{"formula": "monoclinic-phase (001) HfO₂ on top of a-SiO₂", "case": "O atom (bonded to 3 Hf at 1.97 to 2.26 Å; 5.0 Å from the defect's centre; 2.0 Å into the monoclinic HfO2 from the interface) at a regular Si atom (as a self-trapping site) (charge -2; 1.4 Å into the amorphous SiO2 from the interface) in a stack", "xc": "PBEsol ΔSCF on HSE06 geometries", "remark": "atoms' shifts narrowly missed their lab check; one small model of the interface; atoms move off their sites", "O 1s XPS chemical shift from the mean line inside the monoclinic HfO₂ layer of the defect-free stack [eV]": -1.16, "O 1s binding-energy shift excluding final-state screening, referenced to the average inside monoclinic HfO₂ without the defect [eV]": -1.16, "O 1s ΔBE, final-state part (ref. mean line inside defect-free m-HfO₂) [eV]": 0.00}
{"formula": "In-Ga-Zn oxide (amorphous, 1:2:1 metal atomic ratio)", "case": "O atom (neighbours Ga at 1.82 Å (which has 4 O), Ga at 1.85 Å (4 O), Zn at 1.97 Å (4 O)), defect-free, quenched sample 5", "xc": "LAK ΔSCF on r2SCAN geometries", "remark": "not checked against measurements; a learned potential made the glass", "ΔEB(O 1s) with respect to the pristine-film O average [eV]": 0.01}
{"formula": "bare (111) slab of bixbyite-phase Y₂O₃", "case": "O atom (in C5HF6O2; bonded to C, and to Y of the surface) of reacted hexafluoroacetylacetone (enol) (split into C5HF6O2 (on Y) and H (on O)), coverage 0.52 per nm²", "xc": "r2SCAN ΔSCF on r2SCAN+rVV10 geometries", "remark": "not checked against measurements; other products may be lower; less sure, as electrons probably drifted into a level that the hole pulls down", "ΔEB(O 1s) vs. O bonded to C in gas-phase Hhfac [eV]": -1.53, "O 1s CLS, final-state (screening) term, relative to O bonded to C in gaseous Hhfac [eV]": -1.43}
{"formula": "orthorhombic-phase (100) Hf₀.₅Zr₀.₅O₂ on top of a-SiO₂", "case": "O atom (bonded to 1 O at 1.46 Å, 2 Hf at 2.10 to 2.29 Å and 1 Zr at 2.21 Å; 2.5 Å from the defect's centre; 2.1 Å into the orthorhombic Hf0.5Zr0.5O2 from the interface) at an O vacancy with added 2 F (charge +2; 0.3 Å into the orthorhombic Hf0.5Zr0.5O2 from the interface) in a stack", "xc": "r2SCAN ΔSCF on HSE06 geometries", "remark": "atoms' shifts narrowly missed their lab check; one small model of the interface; the alloy is an ordered stand-in; the defect has rebonded away from its first site; a final state kept from drawing electrons into an empty level", "O 1s binding-energy shift relative to the defect-free orthorhombic Hf₀.₅Zr₀.₅O₂ mean line [eV]": 3.30}
{"formula": "low-cristobalite SiO₂ (101) facet terminated by single silanols at 4.9/nm²", "case": "O atom (in C6H18N3O3Zr; bonded to H and O; donating an H bond to O) of the adsorbed product of the step O-Zr(NMe2)3* + O3 → O-Zr(NMe2)2(NMeCH2-OOOH)* (earlier: Zr(NMe2)4 binds at O-H and loses NMe2 as HNMe2), coverage 0.61 per nm²", "xc": "PBEsol ΔSCF on r2SCAN+rVV10 geometries", "remark": "not checked against measurements; the product may have lower forms; less sure, as electrons probably drifted into a level that the hole pulls down", "BE(O 1s) − BE(O 1s, O bonded to O in O₃ gas) [eV]": -2.55}
{"formula": "In-Ga-Zn oxide (amorphous, 1:1:2 metal atomic ratio)", "case": "O atom (of a hydroxyl; neighbours Zn at 1.97 Å (which has 4 O), Zn at 2.00 Å (4 O), Zn at 2.38 Å (4 O); H at 0.982 Å; 0.98 Å from the defect) at interstitial H (charge +1; as a hydroxyl; nearest metals Zn at 2.3 Å, Zn at 2.4 Å, Ga at 2.8 Å, Zn at 3.1 Å and Ga at 3.2 Å)", "xc": "r2SCAN ΔSCF", "remark": "a learned potential made the glass; without the cell's charged background, about 0.2 eV higher per unit of positive charge", "ΔEB(O 1s) with respect to the pristine-film O average [eV]": 1.07}
{"formula": "amorphous In-Zn oxide (In:Zn = 5:1)", "case": "O atom (neighbours In at 2.10 Å (which has 5 O), In at 2.11 Å (5 O), In at 2.14 Å (5 O); 1.68 Å from the defect) at an O vacancy (charge +2; the missing O was bonded to 3 In and 1 Zn; nearest metals In at 2.2 Å, In at 2.3 Å, Zn at 2.7 Å, In at 2.7 Å and In at 3.4 Å)", "xc": "HSE06 ΔSCF on r2SCAN geometries", "remark": "not checked against measurements; a learned potential made the glass; without the cell's charged background, about 0.2 eV higher per unit of positive charge", "ΔEB(O 1s) with respect to the pristine-film O average [eV]": 0.22}
{"formula": "Al₂O₃ film on (0001)-oriented 4H-SiC", "case": "O atom (bonded to 1 C at 1.45 Å and 1 Al at 1.76 Å with an angle of 138°; 2.4 Å from the defect's centre; 0.6 Å into the amorphous Al2O3 from the interface at the C face (000-1) of 4H-SiC) at an O vacancy (charge 0; 1.8 Å into the amorphous Al2O3 from the interface at the C face (000-1) of 4H-SiC) in a stack", "xc": "PBEsol ΔSCF on HSE06 geometries", "remark": "atoms' shifts narrowly missed their lab check; one small model of the interface", "O 1s binding energy shift relative to the average inside the defect-free amorphous Al₂O₃ [eV]": -0.20, "O 1s initial-state shift with respect to the average binding energy in the interior of the amorphous Al₂O₃ without the defect [eV]": 0.76, "core-hole relaxation contribution to the O 1s chemical shift vs. the defect-free a-Al₂O₃ interior average [eV]": -0.96}
{"formula": "pristine hexagonal La₂O₃(0001)", "case": "O atom (bonded to C, and to 3 La of the surface) of intact adsorbed Mo(CO)6, coverage 0.83 per nm²", "xc": "HSE06 ΔSCF on r2SCAN+rVV10 geometries", "remark": "its lab check passed, but had no case like this; the substrate's O line converged slowly; a bond of the surface opens; a little less sure, as it converged slowly", "O 1s relative binding energy (substrate line set to zero) [eV]": 2.52}
{"formula": "a-GaZnO (Ga:Zn = 5:1)", "case": "O atom (of a hydroxyl; neighbours Ga at 1.91 Å (which has 4 O), Ga at 1.94 Å (5 O); H at 0.970 Å; 0.97 Å from the defect) at interstitial H (charge +1; as a hydroxyl; nearest metals Ga at 2.4 Å, Ga at 2.5 Å, Ga at 2.9 Å, Ga at 3.0 Å and Ga at 3.0 Å)", "xc": "HSE06 ΔSCF on r2SCAN geometries", "remark": "a learned potential made the glass; without the cell's charged background, about 0.2 eV higher per unit of positive charge", "ΔEB(O 1s) with respect to the pristine-film O average [eV]": 1.76}
{"formula": "amorphous Ga-Zn oxide (Ga:Zn = 1:1)", "case": "O atom (of a hydroxyl; neighbours Zn at 1.96 Å (which has 4 O), Ga at 2.11 Å (5 O), Zn at 2.27 Å (5 O); H at 0.974 Å; 0.97 Å from the defect) at interstitial H (charge -1; as a hydroxyl; nearest metals Zn at 2.4 Å, Zn at 2.5 Å, Ga at 2.6 Å, Ga at 2.8 Å and Zn at 3.0 Å)", "xc": "r2SCAN ΔSCF", "remark": "a learned potential made the glass; metals trap two of the electrons; includes a lasting rearrangement of the glass; without the cell's charged background, about 0.2 eV higher per unit of positive charge", "ΔEB(O 1s) with respect to the pristine-film O average [eV]": 0.57}
{"formula": "Al₂SiO₅ on (0001)-oriented GaN", "case": "added O atom (bonded to 1 H at 0.96 Å, 1 Ga at 1.89 Å and 1 Al at 1.96 Å; 0.9 Å into the amorphous Al2SiO5 from the interface at the Ga face (0001) of GaN) at a Ga dangling bond (backed by three N) with added OH (charge 0; 0.2 Å into the amorphous Al2SiO5 from the interface at the Ga face (0001) of GaN) in a stack", "xc": "HSE06 ΔSCF", "remark": "atoms' shifts narrowly missed their lab check; one small model of the interface", "O 1s binding energy shift relative to the average inside the defect-free amorphous Al₂SiO₅ [eV]": 0.07}
{"formula": "MgO", "sg": "Fm-3m", "case": "Na on Mg's site next to interstitial H, charge 0, atom: O with 1 H at 0.97 Å, 5 Mg at 2.09 to 2.29 Å and 1 Na at 2.35 Å, 1.0 Å from the defect", "xc": "PBEsol ΔSCF on r2SCAN geometries", "remark": "such values missed their lab check", "O 1s XPS chemical shift relative to the defect-free host [eV]": 2.55}
{"formula": "HfO2 on Si(001)", "case": "O atom (bonded to 2 Si at 1.68 to 1.69 Å and 1 Hf at 2.72 Å; 4.3 Å from the defect's centre; 0.4 Å into the amorphous HfO2 from the interface) at a Si dangling bond (backed by three Si) with N in place of the Si (charge 0; 1.0 Å into the Si from the interface) in a stack", "xc": "HSE06 ΔSCF", "remark": "atoms' shifts narrowly missed their lab check; one small model of the interface", "O 1s binding energy shift with respect to the same atom without the defect [eV]": 0.02}
{"formula": "hydroxylated (0001) surface of α-Al₂O₃ with a bridging OH density of 15.3 nm⁻²", "case": "O atom (in Cl2OV; bonded to V; accepting an H bond from O) of the adsorbed product of the step O-H* + VOCl3 → O-VOCl2* + HCl, coverage 0.73 per nm²", "xc": "PBEsol ΔSCF on r2SCAN+rVV10 geometries", "remark": "not checked against measurements; the product may have lower forms; less sure, as electrons probably drifted into a level that the hole pulls down", "O 1s binding energy minus that of O bonded to V in gaseous VOCl₃ [eV]": -3.52}
{"formula": "a-HfO₂/a-InGaZnO₄ stack", "case": "O atom (bonded to 3 Hf at 2.06 to 2.12 Å; 3.3 Å from the defect's centre; 1.8 Å into the amorphous HfO2 from the interface) at interstitial O (charge -2; 1.1 Å into the amorphous InGaZnO4 from the interface) in a stack", "xc": "PBEsol ΔSCF on HSE06 geometries", "remark": "atoms' shifts narrowly missed their lab check; one small model of the interface; includes a wider rearrangement of the stack; atoms move off their sites", "O 1s binding energy shift with respect to the same atom without the defect [eV]": -0.36, "O 1s core-level shift in the initial-state approximation, with respect to the same atom in the absence of the defect [eV]": -0.42, "ΔEB^final(O 1s), screening term only, vs. the same atom without the defect [eV]": 0.06}
{"formula": "amorphous Ga-Zn oxide (Ga:Zn = 1:5)", "case": "O atom (neighbours Ga at 1.88 Å (which has 4 O), Zn at 1.95 Å (4 O), Zn at 1.99 Å (4 O), Zn at 2.01 Å (5 O)), defect-free, quenched sample 3", "xc": "LAK ΔSCF on r2SCAN geometries", "remark": "not checked against measurements; a learned potential made the glass", "ΔEB(O 1s) with respect to the pristine-film O average [eV]": 0.11}